First-principles data

## MoOF$_3$ adsorbed on the Mo (111) facet
detailed balance with unit sticking on rev-vdW-DF2 results
remark: this method missed its lab check on binding energies; some starts fell apart, so it may be short-lived
log10 of the rate constant for desorption in s⁻¹ at 200 °C: -40.0
log10 of the rate constant for desorption in s⁻¹ at 300 °C: -29.7
log10 of the rate constant for desorption in s⁻¹ at 400 °C: -22.5